Calculated properties

With r²SCAN on HSE06 geometries, we obtain for a complex of a Cd-on-Ga substitution and a S-on-N substitution (Cd_Ga–S_N) in wurtzite GaN [P6_3mc] (charge +1, spin 1/2, about C1 symmetry, nucleus: Ga with 4 N at 1.93 to 1.95 Å, 1.95 Å from the atom with the most spin, the lower in isotropic coupling's size of 2 such) (remark: the isotropic part lacks core polarization; in a test radical the isotropic part was over 25% off the all-electron value) an isotropic hyperfine parameter a(⁶⁹Ga) of -59.9 MHz and a ⁶⁹Ga anisotropic hyperfine parameter b (A∥ = a + 2b) of 1.46 MHz.